First-principles data

DFT-r2SCAN predicts that SrYPt4 in F-43m has a DOS(EF) of 0.73 per eV per atom.
DFT-r2SCAN gives monoclinic As6 Cu1 Pd1 in C2/m an E_f of -0.09 eV/atom.